Calculated properties

| Compound | System | Method | Remark | log10 of the net rate per site in s⁻¹ at 150 °C, ignoring competing reactions | log10 of the net rate per site in s⁻¹ at 250 °C, ignoring competing reactions | log10 of the net rate per site in s⁻¹ at 350 °C, ignoring competing reactions |
|---|---|---|---|---|---|---|
| clean TiN(100) | reaction Mo(CO)6 → Mo(CO)5* + CO* at a full inhibitor layer of aniline (bound by aniline → C6H6N* + ½ H2; 4.5 per nm²), 1.78 nm² periodic slab, gas held at 10 Pa | transition-state theory on r2SCAN+rVV10 | not checked against measurements; from a constrained structure, not a true saddle; the final products' energy is unknown; the inhibitors move aside, over an unknown barrier; with estimated vibrations | -46.9 | -38.3 | -32.5 |